An In atom (bonded to 4 O and 1 H; to 6 O without the defect; 1.93 Å from the defect) at interstitial H (charge -1; as H on metal; nearest metals In at 1.9 Å, In at 1.9 Å, Zn at 2.9 Å, Ga at 3.1 Å and Zn at 3.7 Å) in amorphous InGaZnO4 generated with a cooling rate of 270 K/ps was studied in HSE06 on r²SCAN geometries (remark: such values missed their lab check, which had only other elements; a learned potential made the glass; usually not the lowest form at this charge; the sign means little, as η is near 1), where its ¹¹⁵In quadrupole coupling C_Q (eQV_zz/h) equals 239 MHz.